DFT results

compound & space group & system & method & remark & density of states N(E) averaged over approximately E$_F$ ± 0.2 eV [states/eV per atom] & ⟨v$_F$⟩ [10⁵ m/s] & electron spin polarization in an energy window around E$_F$ [%] & max. atomic spin moment m$_s$ [μB] \\
\hline
Cr1 Cu1 I1 N1 & R3m, rhombohedral & at 4 GPa & rev-vdW-DF2 & not the ground state & 0.596 & 2.281 & 64.68 & 2.920 \\